Simulation summary

We ran EAM (force field) on a Ni2AuCu(100) slab in I-4m2 (slab thickness = 5.5 Å) and found that its surface energy per unit area is 1.49 J m⁻².
We ran PBEsol+DMFT on a neutral barium vacancy in BaLaNiBiO6 in Cm (40-site supercell) and found that its largest long-lived d-shell local moment in the paramagnetic state is 0.287 Bohr magnetons and its largest unscreened (instantaneous) d-shell local moment is 1.301 Bohr magnetons.
When PbAl2O4 in Ama2 is calculated with DFT-HSE06, the formation enthalpy is -2.61 eV/atom.
We ran DFT (LDA) on the (100) surface of Na2TlPS4 in I-42m (14.1 Å film) (remark: doubtful: it includes the strain energy of another functional's geometry) and found that its surface energy per unit area is 0.32 J m⁻².
When Hf3CoSi3 in C2/m is calculated with DFT-r2SCAN, the unit-cell parameter a is 9.811 Å, the b-axis length is 3.805 Å, the cell parameter along the c axis is 12.66 Å and the β (conventional cell) is 110.5 degrees.
When the (110) surface of TiNi2Ga in P4/mmm (4.3 Å film) is calculated with DFT (LDA), the density of states within about 0.2 eV of the Fermi energy is 0.752 states/eV per atom.
When a sheet of Zr4TaS10 in C2/m (1 layer) is calculated with DFT-r2SCAN, the theoretical VBM–CBM gap is 0.00 eV.
We ran DFT-r2SCAN on Zr4TaC4 in I4/m and found that its volume per atom is 14.0 A^3/atom.
When a TiNb2C(10-10) slab in P6_3/mmc (slab thickness = 5.3 Å) is calculated with DFT-PBEsol, the surface energy per unit area is 2.63 J m⁻².
We ran SevenNet-0 (machine-learned potential) on Cs3PSeS2 in Cm and found that its volume per atom is 39.1 A^3/atom.
When a Nb2W2Mo(110) slab in Fmm2 (slab thickness = 5.2 Å) is calculated with AM05, the electron work function is 3.61 eV.
We ran MS-PBEl on the (11-20) surface of Zr2TaC2N in P3m1 (8.1 Å film) (remark: doubtful: it includes the strain energy of another functional's geometry) and found that its surface energy per unit area is 2.87 J m⁻².
We ran r²SCAN+SOC on a Ti2Ag3(100) slab in P4/nmm (slab thickness = 5.0 Å) (remark: doubtful) and found that its magnetization M is 0.45 Bohr magnetons per atom.
We ran HSE03 on VNi7 in Amm2 and found that its theoretical VBM–CBM gap is 0.00 eV.
We ran DD-RSH-CAM on a manganese-for-lithium substitution in Li2O in Fm-3m (sublattice concentration 1/32) (remark: doubtful) and found that its total spin magnetic moment of the cell is 6 Bohr magnetons.
We ran MS-PBEl on a barium-for-rubidium substitution in RbTlBr3 in R-3 (sublattice concentration 1/6) (remark: doubtful: the moment doesn't fit the electron count, so bands are partly filled on this k-mesh) and found that its total spin magnetic moment of the cell is 0.556 Bohr magnetons and its largest atomic spin magnetic moment is 0.136 Bohr magnetons.
We ran SevenNet-l3i5 (machine-learned potential) on CdZn5Se4S2 in P31m and found that its bulk modulus B is 58 GPa.
When ordered Ta7Si0.5Ge0.5 in Cmmm is calculated with r²SCAN+rVV10, the theoretical VBM–CBM gap is 0.00 eV.
When Cu4Cd2Si2Te7Se in P1 is calculated with PET-MAD-S 1.6 (machine-learned potential), the bulk modulus B is 50 GPa.
When a neutral fluorine vacancy (site 2 of 2) in CsRb2BiF6 in R3 (40-atom supercell, elemental reference states) is calculated with DFT-HSE06 (remark: doubtful: it includes the strain energy of another functional's geometry), the E_form is 5.19 eV.
When a neutral silicon vacancy in BaCuSi in P4/nmm (24-site supercell) is calculated with HSEsol, the density of states within about 0.4 eV of the Fermi energy is 0.442 states/eV per atom.
When HoB12 in Fm-3m is calculated with DFT-r2SCAN, the volume per atom is 8.0 A^3/atom.
We ran DFT-r2SCAN on S substituting for O (site 1 of 3) in ZnSiO3 in Ibam (1 in 24) and found that its theoretical largest spacing between adjacent energy levels near the Fermi level is 3.970 eV and its theoretical HOMO-LUMO gap is 3.970 eV.
When a PtAgCu2(110) slab in P4/mmm (slab thickness = 3.9 Å) is calculated with HISS (remark: doubtful), the electron work function is 5.02 eV.
We ran DFT-r2SCAN on a neutral bismuth vacancy (next to 2 Se and 4 Te) in a sheet of Bi4Sb2SeTe8 (30-site supercell) (remark: doubtful: the cell, or its vacuum, may be too small for this result) and found that its thickness between the outermost atoms is 7.733 Å, its mean outward relaxation of the nearest neighbours around the defect is 0.248 Å and its displacement d_max of the most displaced host atom is 0.915 Å.
When In substituting for Al in Ca2MgAl3 in R-3m (1 in 24) is calculated with TM, the density of states within about 0.4 eV of the Fermi energy is 0.551 states/eV per atom.
We ran PET-OMAD-S+D3(BJ) (machine-learned potential) on a Cd3ZnS3Te(11-20) slab in P3m1 (slab thickness = 8.3 Å) and found that its surface energy per unit area is 0.44 J m⁻².
We ran DFT-HSE06 on an arsenic-for-phosphorus substitution in AgZrPO5 in C2/c (sublattice concentration 1/4) and found that its theoretical largest spacing between adjacent energy levels near the Fermi level is 4.491 eV and its theoretical HOMO-LUMO gap is 4.491 eV.
When a freestanding sheet of GeSe in R-3m (3L) is calculated with rVV10, the reciprocal of the direction-averaged inverse hole effective mass is 0.376 m_e.
When a Sc2GeTe4(001) slab in P-1 (slab thickness = 19.2 Å) is calculated with OFR2, the theoretical Eg (direct) is 0.468 eV.
We ran DFT-HSE06 on neutral scandium on the aluminum site (site 2 of 2) in Sc2InAl3N6 in P-3m1 (48-atom supercell, elemental reference states) (remark: doubtful: it includes the strain energy of another functional's geometry) and found that its E_form is -1.21 eV.
When the (100) surface of BaCoSi in P4/nmm (3.9 Å film) is calculated with DFT-PBEsol, the magnetization M is 0.00 Bohr magnetons per atom.